Calculated properties

DD-r²SCAN + one-dimensional multiphonon theory with HSE06 coupling gives hydrogen at an interstitial site adjacent to a carbon-for-nitrogen substitution in beta-silicon nitride (on N bonded to 3 Si at 1.73 Å on average, magnetization 0 μB per cell at charge +2 and 1 μB per cell at charge +1, not the lowest-energy form at charge +1) (remark: a lower electronic state was found; one charge is never the lowest (negative U); the pair isn't bound at some charges; one vibration describes it poorly; such values missed their lab check badly, and real capture can be far faster) a σ_p(T = 300 K) for direct multiphonon capture of a hole at a defect of charge +1 of 1.4e-21 cm².

LAK on r²SCAN geometries gives a Zn atom (bonded to 4 O at 1.95 to 2.03 Å) (the higher in coupling of 2 such) in a-InZnO (In:Zn = 1:2) (quenched structure 3, no defects) (remark: such values missed their lab check; a learned potential made the glass) a ⁶⁷Zn quadrupole coupling constant (C_Q) of 17.6 MHz.

HSE06 predicts that Cl on O's site next to N on O's site in monoclinic ZrO2 (space group P21/c) (charge -1, spin 1/2, on the O site with 4 Zr at a mean 2.21 Å and the O site with 3 Zr at a mean 2.09 Å, about C1 symmetry, nucleus: Zr with 7 O at 2.06 to 2.28 Å, 3.11 Å from the atom with the most spin) has an atomic spin population (Voronoi partitioning) of 0.174 electrons, a l = 0 projected spin population in the atom's PAW sphere of 0.013 electrons, a p-projected spin magnetization within the atom's PAW sphere of 0.001 electrons, an atomic d spin population ρ_d (PAW sphere) of 0.120 electrons and a f-electron spin density integrated over the atomic PAW sphere of 0.001 electrons.

r²SCAN + Landauer transport gives Cl at the Σ11(113)[1-10] STGB in bcc W (solute in interstitial positions, 1.0 per nm² of boundary area) (remark: this method missed its lab check on pure metals' clean boundaries; may not be converged) a Δγ_GB (specific resistance change from the clean GB) of 0.15 fΩ m², a RA of 1.49 fΩ m², a mean reflection coefficient for electrons of 56.1 % and an area-normalised Landauer conductance, G/A of 0.3766 ×10¹⁵ S/m².